Computed values

Q: What does HSE06 on r²SCAN geometries give for a Zn atom (bonded to 4 O at 1.89 to 2.05 Å) (the higher in coupling of 2 such) in low-density amorphous InGaZnO₄ (5.24 g/cm³) (quenched sample no. 1, free of defects) (remark: such values missed their lab check; a learned potential made the glass)?
A: The ⁶⁷Zn NQCC (C_Q) is 23.4 MHz.